Calculations on Pb4Cd3Mg2 (I4/mmm, tetragonal) with DFT-r2SCAN yield a magnetic moment of 0.0 μ_B/atom.
With HSEsol, we obtain for pyrite PtP2 a magnetic moment of 0.0 μ_B/atom.